First-principles data

Calculations on a neutral vacant Ta site in TaWS2Se2 [P3m1] (24-atom cell) with DFT-PBE yield an electronic DOS in a window of about ±0.4 eV centered on the Fermi energy of 0.245 states/eV per atom.

With DFT-PBE, we obtain for Ti2NbTa2C5 [R3m] an electronic DOS in a window of about ±0.4 eV centered on the Fermi energy of 0.297 states/eV per atom.